DFT results

Compound & System & Method & Remark & Initial-state O 1s core-level binding energy shift relative to the O average in the defect-free film [eV] & Initial-state O 1s core-level shift (CLS) from the same atom's binding energy in the pristine structure [eV] \\
\hline
low-density a-InGaZnO$_4$ (ρ = 4.75 g/cm³) & O atom (bonded to 1 In, 1 Ga and 1 Zn; 2.64 Å from the defect) at an O vacancy holding one H (charge +1; as H on metal; the missing O was bonded to 2 Ga and 1 Zn; nearest metals Zn at 2.0 Å, Ga at 2.5 Å, Ga at 3.3 Å, In at 3.6 Å and In at 3.7 Å) & DFT-r2SCAN & not checked against measurements; a learned potential made the glass; includes a lasting rearrangement of the glass; without the cell's charged background, about 0.2 eV higher per unit of positive charge; with the core hole its sign may differ & 0.57 & -0.05 \\